Computed values

crystal & case & functional & remark & mean initial-state N 1s binding-energy shift (relative to the mean line inside the Al0.25Ga0.75N) [eV] & lowest initial-state N 1s binding-energy shift (relative to the mean line inside the Al0.25Ga0.75N) [eV] & highest initial-state N 1s binding-energy shift (relative to the mean line inside the Al0.25Ga0.75N) [eV] \\
\hline
slab of Al0.25Ga0.75N with Si3N4-covered polar faces & model's 3 N atoms bonded to two Ga, one Al and one H in the Al0.25Ga0.75N in a stack & PBEsol on HSE06 geometries & atoms' shifts narrowly missed their lab check; one small model of the interface & 0.35 & 0.28 & 0.46 \\
SiO2 on the polar faces of Al0.25Ga0.75N & model's 16 N atoms bonded to two Al and two Ga in the Al0.25Ga0.75N in a stack & PBEsol on HSE06 geometries & atoms' shifts narrowly missed their lab check; one small model of the interface & -0.16 & -0.69 & 0.12 \\